When gaseous Ti(OH)3 (name: trihydroxotitanium) is calculated with binary-encounter-Bethe (BEB) theory on G0W0 levels//ωB97X-D3(BJ) (remark: not checked against measurements), the total cross section for ionization by electron impact at 8 eV is 0.0183 Å², the total cross section for ionization by electron impact at 10 eV is 0.139 Å², the total cross section for ionization by electron impact at 12 eV is 0.308 Å², the total cross section for ionization by electron impact at 15 eV is 1.52 Å², the total cross section for ionization by electron impact at 20 eV is 3.56 Å² and the total cross section for ionization by electron impact at 30 eV is 6.46 Å².
When the reaction Zn* + PMe3(g) → Zn(PMe3)* at the added Zn atom (originally bonded to 5 F) on ZnF₂(110) slab with one more ZnF₂ unit (lateral cell area of 1.65 nm²) is calculated with ωB97M-V//r2SCAN+rVV10 (remark: not checked against measurements; a state may be metastable), the reaction energy of ligand uptake is -1.88 eV.
We ran r2SCAN+rVV10 on the removal of one surface atom as IrI4(g) on I/Ir(100) with 13.6 I atoms nm⁻² adsorbed on the originally clean surface (lateral cell area of 1.18 nm²) (remark: not checked against measurements; a rebuilt layer, which a real surface needn't reach; an upper bound) and found that its lowest removal energy found among the sites, with any ligands supplied by the surface is 2.34 eV.
When the reaction P=O + H2 → P(H)-OH of one molecule with one P=O bond in PSG with a cation fraction P/(P + Si) of 1/9 (model Si₃₂P₄O₇₄) (for a typical P=O bond of 1.45 Å, d(P–O) = 1.45, 1.55, 1.58, 1.58 Å at the attacked P, doubly bonded O coordinated to 1 P) is calculated with rev-vdW-DF2 on r2SCAN+rVV10 geometries (remark: not checked against measurements; the glass is a bond-switching model), the ΔE(free molecule + empty glass → pre-reaction complex) is -0.11 eV.